Calculated properties

| compound | space group | method | result |
|---|---|---|---|
| Co(BF4)F | C2/c, monoclinic | r²SCAN+U | 11 component of the elastic stiffness tensor in Voigt notation 36.8 GPa; 12 component of the elastic stiffness tensor in Voigt notation 22.3 GPa; 13 component of the elastic stiffness tensor in Voigt notation 18.9 GPa; 22 component of the elastic stiffness tensor in Voigt notation 35.7 GPa; 23 component of the elastic stiffness tensor in Voigt notation 6.3 GPa; 33 component of the elastic stiffness tensor in Voigt notation 56.4 GPa |
| TiPd2Au | Pmmn | DFT (r2SCAN) | 44 component of the elastic stiffness tensor in Voigt notation 55.1 GPa; 55 component of the elastic stiffness tensor in Voigt notation 50.6 GPa; 66 component of the elastic stiffness tensor in Voigt notation 38.2 GPa |
| Ba2MgIn2Bi4 | C2/m, monoclinic | r²SCAN+rVV10 | 11 component of the elastic stiffness tensor in Voigt notation 44.9 GPa; 12 component of the elastic stiffness tensor in Voigt notation 29.4 GPa; 13 component of the elastic stiffness tensor in Voigt notation 20.7 GPa; 22 component of the elastic stiffness tensor in Voigt notation 50.0 GPa; 23 component of the elastic stiffness tensor in Voigt notation 30.6 GPa; 33 component of the elastic stiffness tensor in Voigt notation 46.6 GPa |
| Ca2RhCu3 | R-3m, rhombohedral | DFT (r2SCAN) | 11 component of the elastic stiffness tensor in Voigt notation 134 GPa; 12 component of the elastic stiffness tensor in Voigt notation 64.6 GPa; 13 component of the elastic stiffness tensor in Voigt notation 64.7 GPa; 33 component of the elastic stiffness tensor in Voigt notation 154 GPa; 44 component of the elastic stiffness tensor in Voigt notation 40.7 GPa; 14 component of the elastic stiffness tensor in Voigt notation 10.2 GPa |
| TaGaAs | P4/nmm, tetragonal | DFT (r2SCAN) | 11 component of the elastic stiffness tensor in Voigt notation 240 GPa; 12 component of the elastic stiffness tensor in Voigt notation 134 GPa; 13 component of the elastic stiffness tensor in Voigt notation 81.1 GPa; 33 component of the elastic stiffness tensor in Voigt notation 311 GPa; 44 component of the elastic stiffness tensor in Voigt notation 81.8 GPa; 66 component of the elastic stiffness tensor in Voigt notation 148 GPa |
| Ta5NbC6 | C2/m, monoclinic | DFT (r2SCAN) | 46 component of the elastic stiffness tensor in Voigt notation 55.2 GPa |
| olivine-type MgAl2S4 | - | DFT (r2SCAN) | 11 component of the elastic stiffness tensor in Voigt notation 110 GPa; 12 component of the elastic stiffness tensor in Voigt notation 44.3 GPa; 13 component of the elastic stiffness tensor in Voigt notation 37.6 GPa; 22 component of the elastic stiffness tensor in Voigt notation 124 GPa; 23 component of the elastic stiffness tensor in Voigt notation 38.3 GPa; 33 component of the elastic stiffness tensor in Voigt notation 178 GPa |
| Y2Ir2Al3 | C2/m, monoclinic | DFT (r2SCAN) | 46 component of the elastic stiffness tensor in Voigt notation 1.5 GPa |